Calculated properties

compound; space group; system; functional; remark; result; measured
strontium hydroxide; Pnma, #62; -; r²SCAN+rVV10; -; magnetic moment per atom 0.00 μB/atom; -
LiCaN; R-3m; -; r²SCAN; -; "crystallographic density Dx 2.53 g/cc; crystal binding energy relative to isolated atoms 3.49 eV/atom"; -
manganese palladium oxide (MnPd2O6); Pm, #6; -; r²SCAN+U; -; "crystallographic density Dx 6.14 g/cc; formation energy ΔEcp relative to the most competing phases 27 meV per atom"; -
bismuth tellurobromide; P6_3mc, #186; -; r²SCAN+D4; -; "crystallographic density Dx 6.47 g/cc; formation energy ΔEcp relative to the most competing phases -38 meV per atom"; BiTeBr (P3m1): density = 6.65 g/cm³ (experimental density)
Ba2ScWO6; I4/mmm; -; r²SCAN+U; -; computed minimum direct band gap 0.82 eV; -
arsenic(III) oxide; Fdd2, #43; gap: HSE06, wavelength: 589, thickness: 500; an independent-particle absorption spectrum (r²SCAN+rVV10, shifted to HSE06's gap); -; Abbe coefficient 27.6; -
GeVO4; I41md; -; r²SCAN+rVV10; -; magnetic moment per atom 0.00 μB/atom; -
rubidium sodium hafnium fluoride (RbNaHfF6); F-43m, #216; -; r²SCAN; -; "crystallographic density Dx 4.22 g/cc; formation energy ΔEcp relative to the most competing phases 20 meV per atom; crystal binding energy relative to isolated atoms 5.16 eV/atom"; -
K2MgB7P9; P1, #1; -; r²SCAN+rVV10; -; B0 65 GPa; -
Hf8B2As2Te5; R-3m, #166; -; r²SCAN+rVV10; -; cell volume per atom 21.2 Å³/atom; -
ferruccite (sodium fluoroborate); Cmcm, #63; -; r²SCAN0; -; magnetic moment per atom 0.00 μB/atom; -
Zn5(ClO4)(NO3)9; P1, #1; -; r²SCAN+rVV10; -; cell volume per atom 11.7 Å³/atom; -
barium lanthanum bismuth oxide (Ba2LaBiO6); C2/m, #12; -; r²SCAN+rVV10; -; "decomposition energy per O2 released 3.85 eV per molecule; mass of O2 liberated in step 1 per unit mass of starting material 2.2 %"; -
promethium bismuth oxide (Pm4Bi2O9); C2/m, #12; -; r²SCAN; 4f levels left out; computed energy band gap 3.14 eV; -
iron nickel beryllium silicide (FeNiBeSi); P4/nmm, #129; -; PBE; -; "rigidity modulus 120 GPa; modulus of elasticity 303 GPa"; -
VO2(M1); P21/c; -; r²SCAN+U; -; "crystallographic density Dx 4.64 g/cc; formation energy ΔEcp relative to the most competing phases -9 meV per atom"; density = 4.65 g/cm³ (monoclinic, X-ray density)
cesium copper gold bromide (Cs2CuAuBr6); P4_2/mnm, #136; -; r²SCAN+rVV10; -; formation energy -1.08 eV/atom; -
thallium actinium selenide (TlAcSe2); R-3m, #166; -; HSE06 with spin-orbit coupling; -; computed energy band gap 2.30 eV; -
hafnium osmium silicide (Hf9Os4Si); P6_3/mmc, #194; -; r²SCAN; -; "crystallographic density Dx 14.95 g/cc; crystal binding energy relative to isolated atoms 7.25 eV/atom; electronic DOS g(EF) 0.461 per eV per atom"; -
CdBrF; Pmmn; -; HSE06; -; computed minimum direct band gap 3.32 eV; -
silver gold iodide (AgAuI4); P2_1/c, #14; -; HSE06+D3; -; formation energy -0.11 eV/atom; -
intermetallic Zr3Ti2Ga3; P6_3/mcm, #193; -; r²SCAN; the magnetic order is undecided; "max. atomic moment 0.59 μ_B; magnetization 0.14 T; modulus of the electron spin polarization P(EF) 46 %; energy advantage of parallel spin alignment over the best alternative arrangement 1 meV per magnetic atom"; -
trigonal cesium bismuth bromide; -; -; r²SCAN+rVV10; -; formation energy -1.42 eV/atom; -
lithium manganese fluoride (LiMnF4); P1, #1; -; r²SCAN+U; -; formation energy -2.85 eV/atom; -
potassium silver mercury chloride (K2AgHgCl6); P2_1/c, #14; -; r²SCAN+rVV10; -; "maximum spin polarization of the current over all directions 0.0 %; max. AM spin splitting 0.00 eV; average altermagnetic (AM) splitting of opposite-spin bands 0.000 eV; energy gain of the most stable altermagnetic configuration over the lowest non-altermagnetic one -14.1 meV per magnetic atom"; -
tetragonal TlInSe2; I4/mcm; -; r²SCAN+rVV10; -; formation energy -0.67 eV/atom; -
RbNdTa2O7; P4/mmm; -; r²SCAN; 4f levels left out; computed energy band gap 2.64 eV; RbNdTa2O7 (phase not stated): band gap = 4.54 eV (powder)
strontium manganese nitride (SrMn2N2); P-3m1, #164; -; r²SCAN; -; "crystallographic density Dx 5.41 g/cc; formation energy ΔEcp relative to the most competing phases 55 meV per atom; crystal binding energy relative to isolated atoms 4.22 eV/atom"; -
Mg2Rh4H11; I4/mmm; -; r²SCAN; -; Bader charge on H -0.15 e; -
LiTaAs2; I-42d; -; r²SCAN+rVV10; -; cell volume per atom 24.9 Å³/atom; -
Mg4As2Te; R-3m, #166; -; r²SCAN+rVV10; -; "crystallographic density Dx 3.96 g/cc; formation energy ΔEcp relative to the most competing phases 25 meV per atom; crystal binding energy relative to isolated atoms 3.10 eV/atom"; -
strontium magnesium manganese nitride (SrMgMnN2); P-3m1, #164; -; HSE06; -; computed minimum direct band gap 1.34 eV; -